Measurements on FeSi (P213) find a formation enthalpy of -18.38 kcal/mol (298 K). Calculations on FeSi (Pm-3m) with DFT-LDA yield an E_f of -0.69 eV atom⁻¹.
With r²SCAN, we obtain for MgYNi2Bi2 (P-3m1) an E_f of -0.33 eV atom⁻¹.
Calculations on Cd3HgSeTe3 (Amm2, No. 38) with PET-MAD-S 1.6 (machine-learned potential) yield an E_f of -0.37 eV atom⁻¹.
With HSE, we obtain for Ru5Ge (P2/m) an E_f of 0.05 eV atom⁻¹.
With r2SCAN+rVV10, we obtain for Au2Tl2I3Br5 (P1, No. 1) an E_f of -0.62 eV atom⁻¹.
Calculations on Ti6Mo2CuNi3 (I4mm) with AM05 (remark: doubtful: it includes the strain energy of another functional's geometry) yield an E_f of -0.23 eV atom⁻¹.
With OFR2, we obtain for intermetallic HfTiAg2 (P4mm, No. 99) an E_f of -0.08 eV atom⁻¹.
Calculations on Y3AuZn2 (P4/mmm) with r2SCAN+SOC yield an E_f of -0.60 eV atom⁻¹.
Calculations on intermetallic ZrMnZn4 (F-43m, No. 216) with HSE yield an E_f of -0.11 eV atom⁻¹.
Calculations on the lead tin selenide Pb6SnSe7 (R-3m, No. 166) with r2SCAN+rVV10 (remark: doubtful: it includes the strain energy of another functional's geometry) yield an E_f of -0.64 eV atom⁻¹.
Calculations on the rubidium sodium mercury fluoride RbNaHgF6 (P312, No. 149) with r2SCAN+SOC (remark: doubtful: a missing or small moment may come from starting with too little spin, or none) yield an E_f of -1.90 eV atom⁻¹.
Calculations on PdAuCuSn2 (P3m1) with r²SCAN yield an E_f of -0.17 eV atom⁻¹.